Simulation summary

At the r²SCAN level, TiCoSi (space group Pnma) (no spin) shows a volume of 12.8 Å³/atom.
At the r²SCAN+U level, monoclinic V8Ni2O15 (space group C2/c) shows a density of 5.10 g/cm³, an energy above competing phases of 19 meV/atom and a states at Fermi level of 0.14 per eV per atom.
At the r²SCAN level, the (110) surface of tetragonal ditantalum silicide (Ta2Si) (space group I4/mcm) shows a surface energy of 3.06 J/m2.
According to r²SCAN, the (103) surface of tetragonal Cu2Sc (space group I4/mmm) has a work function of 3.87 eV.
At the r²SCAN+U level, perovskite VHoO3 shows a shear modulus of 91 GPa and a Young's modulus of 238 GPa.
At the r²SCAN level, cubic CoMn3Ge (space group P2_13) shows an energy of formation of -0.15 eV/atom.
At the the RPA on formation and cohesion (on r²SCAN's orbitals) level, monoclinic La3Ge2Si2 (space group C2/m) shows a formation energy by the RPA of -0.77 eV per atom.
At the r²SCAN level, orthorhombic AlFe5Si4 (space group P2_12_12_1) shows an energy of formation of -0.26 eV/atom.
At the G0W0 with the Bethe-Salpeter equation (from r²SCAN) level, thortveitite-type In2Ge2O7 (space group C2/m) shows a calculated optical gap by G0W0 and the Bethe-Salpeter equation of 4.25 eV, an energy of the lowest direct exciton by G0W0 and the Bethe-Salpeter equation of 4.25 eV and a calculated binding energy of the exciton that the optical gap counts of 0.28 eV. When it is measured, the band gap is 4.43 eV.
At the the RPA on a reaction (on r²SCAN's orbitals) level, tetragonal Zn2GeSiP4 (space group I-4) shows an energy to give off solid Zn by the RPA of 1.07 eV per Zn atom.
At the r²SCAN level, hexagonal Ru3Co (space group P6_3/mmc) shows a bulk modulus of 289 GPa.
According to linear response in PBEsol, antiperovskite GaCr3N (space group Pm-3m) has an electron-phonon coupling λ of 0.56.
At the HSE06 level, trigonal lithium borofluoride (LiBF4) (space group P3_121) shows a calculated band gap of 10.85 eV.
At the r²SCAN level, the (010) surface of orthorhombic TlNbTi2 (space group Cmcm) shows a surface energy of 1.68 J/m2.
According to r²SCAN+rVV10, orthorhombic NiNdGe3 (space group Cmmm) has a density of 7.57 g/cm³, an energy above competing phases of -3 meV/atom and a states at Fermi level of 0.26 per eV per atom.
According to a photovoltaic cell's simulation (drift-diffusion, with HSE06's gap and AMSET on r²SCAN's bands), trigonal ordered CdTe0.8S0.2 (space group P3m1) has a cell efficiency under the laser at 450 nm of 11.1 %, a fill factor under the laser at 450 nm of 71 %, a short-circuit current per watt under the laser at 450 nm of 352 mA/W and an open-circuit voltage under the laser at 450 nm of 0.44 V.